Computed values

| Compound | Symmetry | Functional | Remark | Result |
|---|---|---|---|---|
| Mg2Ag7In2 | Imm2 | DFT-r2SCAN | - | states at the Fermi level 0.27 per eV per atom |
| Sr3NiGa2 | Pnma | DFT-r2SCAN | - | states at the Fermi level 0.87 per eV per atom |
| CsTlW2O8 | P-3m1 | DFT-r2SCAN | - | mean Bader basin volume (Cs) 36.3 Å³; mean Bader basin volume (Tl) 15.1 Å³; mean Bader basin volume (W) 12.3 Å³; mean Bader basin volume (O) 19.3 Å³ |
| Ga<sub>2</sub>Y<sub>4</sub>C | I4/mmm | DFT-r2SCAN | - | interband ε2 (3 eV) 15; interband ε2 (5 eV) 6.5 |
| ZrTeSeS | P21/m | r2SCAN+rVV10 | - | field gradient Vzz (Se) 32.4 ×10²¹ V/m²; field gradient's asymmetry (Se) 0.02; field gradient Vzz (S) 1.57 ×10²¹ V/m²; field gradient's asymmetry (S) 0.99; quadrupole coupling size (S) 2.63 MHz; highest NQR line (S) 1.52 MHz |
| NiHgCuF<sub>6</sub> | P4<sub>2</sub>nm | r2SCAN+U | - | field gradient Vzz (Cu) 30.0 ×10²¹ V/m²; field gradient's asymmetry (Cu) 0.13; quadrupole coupling size (Cu) 159 MHz; highest NQR line (Cu) 79.9 MHz; field gradient Vzz (Ni) -4.68 ×10²¹ V/m²; field gradient's asymmetry (Ni) 0.01 |
| Zn<sub>3</sub>Au<sub>4</sub>Pd | I4/mmm | DFT-r2SCAN | - | interband ε2 (3 eV) 9.5; interband ε2 (5 eV) 5.2 |
| YBi2WO8 | Cmmm | DFT-r2SCAN | - | magnetic moment 0.00 μB per atom |
| skippenite (Bi<sub>2</sub>TeSe<sub>2</sub>) | R-3m | r2SCAN+rVV10 | - | electrons per atom (filled shells, Bi 6s) 2.0; band centre from the valence band top (filled shells, Bi 6s) -10.53 eV; electrons per atom (filled shells, Bi 6p) 2.4; electrons per atom (filled shells, Te 5s) 1.8; band centre from the valence band top (filled shells, Te 5s) -10.61 eV; electrons per atom (filled shells, Te 5p) 4.5 |
| ScAuBa<sub>2</sub>O<sub>4</sub> | P4/mmm | DFT-r2SCAN | - | shear modulus 36.3 GPa; Young's modulus 96.8 GPa; Poisson ratio 0.33; density 6.79 g/cm³; hydrostatic bulk modulus 96.7 GPa; universal anisotropy index 3.4 |
| Cu<sub>3</sub>Pd<sub>2</sub> | C2/m | DFT-r2SCAN | - | mean Bader charge (Pd) -0.28 e; mean Bader charge (Cu) 0.19 e |
| NdSeO<sub>3</sub>Cl | Pnma | r2SCAN shifted to the HSE06 gap | 4f levels left out | onset of direct absorption at 1 per μm 5.77 eV; calculated onset above band gap 0.10 eV; onset of direct absorption at 10 per μm 6.05 eV; direct absorption at 589 nm 0.00 per μm; efficiency of an ideal solar cell 0.5 μm thick by direct absorption 0.0 % |